formula, system, method, remark, result
amorphous InGaZnO4, "O atom (bonded to 2 In and 2 Ga; 2.88 Å from the defect) at interstitial H (charge -1; as a hydroxyl; nearest metals In at 2.6 Å, Zn at 2.6 Å, Ga at 2.7 Å, In at 2.7 Å and In at 2.7 Å)", HSE06 on r²SCAN geometries, "such values missed their lab check; a learned potential made the glass; metals trap two of the electrons, and in HSE06 such forms are almost never as stable as charge +1", quadrupole coupling C_Q of ¹⁷O 2.12 MHz
a-InGaZnO (In:Ga:Zn = 3:1:2), "O atom (bonded to 3 In and 1 Ga at 2.11 to 2.26 Å), defect-free, quenched sample 2", r²SCAN with semicore states, "such values missed their lab check; a learned potential made the glass; the sign means little, as η is near 1", quadrupole coupling C_Q of ¹⁷O -2.48 MHz
In₂O₃ in the amorphous phase, "O atom (bonded to 3 In at 2.05 to 2.11 Å), defect-free, quenched sample 2", r²SCAN with semicore states, such values missed their lab check; a learned potential made the glass, quadrupole coupling C_Q of ¹⁷O 4.95 MHz
a-InGaZnO (In:Ga:Zn = 2:1:2), "O atom (bonded to 2 Ga and 2 Zn; 2.35 Å from the defect) at interstitial H (charge -1; as H on metal; nearest metals Ga at 1.7 Å, Ga at 1.8 Å, In at 2.7 Å, Zn at 3.0 Å and Ga at 3.3 Å)", LAK on r²SCAN geometries, such values missed their lab check; a learned potential made the glass; usually not the lowest form at this charge, quadrupole coupling C_Q of ¹⁷O -1.36 MHz
amorphous In-Ga-Zn oxide (In:Ga:Zn = 2:1:1), "O atom (bonded to 4 In at 2.14 to 2.55 Å), defect-free, quenched sample 4", HSE06 on r²SCAN geometries, such values missed their lab check; a learned potential made the glass, quadrupole coupling C_Q of ¹⁷O 2.96 MHz
amorphous gallium-zinc oxide (1:1 Ga:Zn), "O atom (bonded to 3 Ga; 3.54 Å from the defect) at interstitial H (charge -1; as a hydroxyl; nearest metals Ga at 2.4 Å, Zn at 2.4 Å, Ga at 2.7 Å, Ga at 2.8 Å and Ga at 2.8 Å)", HSE06 on r²SCAN geometries, "such values missed their lab check; a learned potential made the glass; metals trap two of the electrons, and in HSE06 such forms are almost never as stable as charge +1; includes a lasting rearrangement of the glass", quadrupole coupling C_Q of ¹⁷O 4.36 MHz
Ga₂O₃ in the amorphous phase, "O atom (bonded to 3 Ga; 2.79 Å from the defect) at interstitial H (charge -1; as H on metal; nearest metals Ga at 1.6 Å, Ga at 2.0 Å, Ga at 2.7 Å, Ga at 2.8 Å and Ga at 3.2 Å)", HSE06 on r²SCAN geometries, such values missed their lab check; a learned potential made the glass; usually not the lowest form at this charge, quadrupole coupling C_Q of ¹⁷O 7.23 MHz
amorphous gallium-zinc oxide (2:1 Ga:Zn), "O atom (bonded to 2 Ga and 1 Zn at 1.85 to 2.05 Å), defect-free, quenched sample 2", r²SCAN with semicore states, such values missed their lab check; a learned potential made the glass, quadrupole coupling C_Q of ¹⁷O 5.01 MHz
amorphous In-Ga-Zn oxide (In:Ga:Zn = 2:2:1), "O atom (bonded to 2 In and 2 Ga at 1.92 to 2.28 Å), defect-free, quenched sample 4", HSE06 on r²SCAN geometries, "such values missed their lab check; a learned potential made the glass; the sign means little, as η is near 1", quadrupole coupling C_Q of ¹⁷O 2.50 MHz
amorphous In-Ga-Zn oxide (In:Ga:Zn = 3:1:1), "O atom (bonded to 4 In; 3.98 Å from the defect) at interstitial H (charge -1; as H on metal; nearest metals Ga at 1.7 Å, In at 1.8 Å, Zn at 2.7 Å, In at 3.2 Å and In at 3.3 Å)", DFT-r2SCAN, "such values missed their lab check; a learned potential made the glass; usually not the lowest form at this charge; the sign means little, as η is near 1", quadrupole coupling C_Q of ¹⁷O 1.87 MHz; field-gradient asymmetry η 0.93
a-InGaZnO (In:Ga:Zn = 1:4:1), "O atom (bonded to 1 In and 3 Ga; to 1 In and 2 Ga without the defect; 3.03 Å from the defect) at an O vacancy holding one H (charge -1; as H on metal; the missing O was bonded to 3 Ga; nearest metals Ga at 1.8 Å, Ga at 2.2 Å, Ga at 2.4 Å, Ga at 2.8 Å and Zn at 3.2 Å)", HSE06 on r²SCAN geometries, "such values missed their lab check; a learned potential made the glass; it may ionize in a larger cell; metals trap two of the electrons, and in HSE06 such forms are almost never as stable as charge +1", quadrupole coupling C_Q of ¹⁷O 5.34 MHz
amorphous gallium-zinc oxide (5:1 Ga:Zn), "O atom (bonded to 3 Ga; 3.42 Å from the defect) at interstitial H (charge +1; as a hydroxyl; nearest metals Zn at 2.4 Å, Ga at 2.6 Å, Ga at 2.6 Å, Zn at 2.8 Å and Zn at 2.8 Å)", LAK on r²SCAN geometries, such values missed their lab check; a learned potential made the glass, quadrupole coupling C_Q of ¹⁷O 5.76 MHz
amorphous gallium-zinc oxide (1:2 Ga:Zn), "O atom (bonded to 4 Zn at 1.94 to 2.06 Å), defect-free, quenched sample 2", DFT-r2SCAN, such values missed their lab check; a learned potential made the glass, quadrupole coupling C_Q of ¹⁷O -2.30 MHz; field-gradient asymmetry η 0.52
a-InGaZnO (In:Ga:Zn = 1:3:2), "O atom (neighbours Ga at 1.85 Å (which has 4 O), In at 2.14 Å (4 O), Zn at 2.14 Å (4 O), Zn at 2.16 Å (5 O); 2.4 Å from the defect) at an O vacancy (charge +2; the missing O was bonded to 1 In, 1 Ga and 2 Zn; nearest metals In at 2.4 Å, Zn at 2.5 Å, Zn at 2.8 Å, Ga at 3.0 Å and Ga at 3.3 Å)", LAK on r²SCAN geometries, such values missed their lab check; a learned potential made the glass, quadrupole coupling C_Q of ¹⁷O 2.71 MHz; field-gradient asymmetry η 0.51
amorphous In-Zn oxide (In:Zn = 1:1), "O atom (bonded to 2 In and 2 Zn; to 3 In and 1 Zn without the defect; 2.50 Å from the defect) at an O vacancy (charge 0; the missing O was bonded to 2 In and 1 Zn; nearest metals Zn at 1.7 Å, In at 1.7 Å, In at 2.1 Å, In at 3.2 Å and In at 3.4 Å)", HSE06 on r²SCAN geometries, such values missed their lab check; a learned potential made the glass, quadrupole coupling C_Q of ¹⁷O 2.91 MHz
a-InGaZnO (In:Ga:Zn = 1:2:1), "O atom (bonded to 1 In, 2 Ga and 1 Zn at 1.95 to 2.16 Å), defect-free, quenched sample 3", HSE06 on r²SCAN geometries, such values missed their lab check; a learned potential made the glass, quadrupole coupling C_Q of ¹⁷O 2.47 MHz
a-InGaZnO (In:Ga:Zn = 5:1:3), "O atom (bonded to 2 In and 2 Zn; to 3 In and 2 Zn without the defect; 2.70 Å from the defect) at an O vacancy holding two H (charge 0; as two H on metals; the missing O was bonded to 3 In and 1 Zn; nearest metals In at 2.0 Å, In at 2.5 Å, Zn at 2.5 Å, In at 2.7 Å and In at 2.8 Å)", DFT-r2SCAN, "such values missed their lab check; a learned potential made the glass; includes a lasting rearrangement of the glass; the sign means little, as η is near 1", quadrupole coupling C_Q of ¹⁷O 2.55 MHz; field-gradient asymmetry η 0.92
a-InGaZnO (In:Ga:Zn = 10:1:1), "O atom (neighbours Ga at 1.88 Å (which has 5 O), In at 2.18 Å (5 O), In at 2.31 Å (7 O); 2.91 Å from the defect) at an O vacancy holding two H (charge 0; as two H on metals; the missing O was bonded to 3 In and 1 Zn; nearest metals In at 2.1 Å, In at 2.2 Å, Zn at 2.3 Å, In at 3.1 Å and In at 3.2 Å)", LAK on r²SCAN geometries, such values missed their lab check; a learned potential made the glass, quadrupole coupling C_Q of ¹⁷O 3.66 MHz; field-gradient asymmetry η 0.24